We ran HSE06 on H interstitial in the interfacial region of Al2O3 on In-terminated (001) InP (4.4 Å into the amorphous Al2O3 from interface 1, the upper cation-terminated (001) face of InP against Al2O3, bonded to 1 O at charge +1, bonded to 2 Al at charge -1) (remark: one site in one model; a metastable level; this method missed its lab check) and found that its defect transition level (0/-1) above E_V of InP is 0.60 eV, its trap level (0/-1) below E_C of InP is 0.72 eV, its (0/-1) charge transition level above the VBM of amorphous Al2O3 is 2.12 eV and its (0/-1) charge transition level below the CBM of amorphous Al2O3 is 3.32 eV.
We ran HISS on an O vacancy near the interface of HfO2 on In-terminated InP(001) (1.2 Å into the amorphous HfO2 from interface 1, the upper cation-terminated (001) face of InP against HfO2, at a site bonded to 2 Hf + 1 In) (remark: one site in one model; a metastable level in HSE06; the same calculation in HSE06 missed its lab check) and found that its defect transition level (+1/0) above E_V of InP is 1.27 eV.